Simulation summary

DFT-HSE06 run on amorphous Al₂O₃/amorphous SiO₂ heterostructure, O atom (bonded to 3 Al at 1.76 to 1.92 Å; 2.5 Å from the defect's centre; 3.7 Å into the amorphous Al2O3 from the other interface) at interstitial H (charge -1; 5.4 Å into the amorphous Al2O3 from the interface) in a stack (remark: one small model of the interface; includes a wider rearrangement of the stack; atoms move off their sites) finished: q_IAO(O) in the ground state = -0.89 e